Simulation summary

AgCdInS3 (Cm, no. 8) | r²SCAN+rVV10 | C11 92.4 GPa | C12 45.4 GPa | C13 52.7 GPa | C22 85.6 GPa | C23 51.9 GPa | C33 79.6 GPa
RbAg(NO3)2 (P2_1/c, no. 14) | DFT-r2SCAN | C44 11.1 GPa | C55 10.1 GPa | C66 12.7 GPa | C15 5.8 GPa | C25 4.2 GPa | C35 4.4 GPa
NbMnPd6 (P4/mmm, no. 123) | DFT-r2SCAN | C11 309 GPa | C12 95.5 GPa | C13 150 GPa | C33 272 GPa | C44 114 GPa | C66 53.9 GPa
Lu4Al2O9 (P2_1/c, no. 14) | DFT-r2SCAN | C11 249 GPa | C12 87.9 GPa | C13 102 GPa | C22 272 GPa | C23 109 GPa | C33 247 GPa
Ca2Cu3O5 (Cmmm, no. 65) | DFT-r2SCAN | C11 343 GPa | C12 172 GPa | C13 25.0 GPa | C22 340 GPa | C23 34.1 GPa | C33 158 GPa
SrHfTe3 (C2/m) | r²SCAN+rVV10 | C11 61.5 GPa | C12 18.0 GPa | C13 12.4 GPa | C22 75.0 GPa | C23 15.3 GPa | C33 33.6 GPa
Cs11RbO3 (Pmn21) | r²SCAN+rVV10 | C11 4.4 GPa | C12 2.0 GPa | C13 1.3 GPa | C22 3.4 GPa | C23 2.0 GPa | C33 3.9 GPa
MgAgZnGa2 (Cmcm, no. 63) | DFT-r2SCAN | C11 123 GPa | C12 42.0 GPa | C13 54.2 GPa | C22 108 GPa | C23 54.1 GPa | C33 101 GPa
Sc2NiAs2 (P6_3mc, no. 186) | DFT-r2SCAN | C11 212 GPa | C12 92.5 GPa | C13 62.8 GPa | C33 160 GPa | C44 70.8 GPa
Sc3Ru3BP2 (P-62m, no. 189) | DFT-r2SCAN | C11 359 GPa | C12 120 GPa | C13 114 GPa | C33 272 GPa | C44 128 GPa
CaScSi2 (Amm2, no. 38) | DFT-r2SCAN | C11 174 GPa | C12 49.0 GPa | C13 26.2 GPa | C22 140 GPa | C23 44.8 GPa | C33 128 GPa
Hg(AsF6)F (P2_1/c, no. 14) | r²SCAN+rVV10 | C11 51.5 GPa | C12 11.9 GPa | C13 25.9 GPa | C22 18.2 GPa | C23 3.1 GPa | C33 48.1 GPa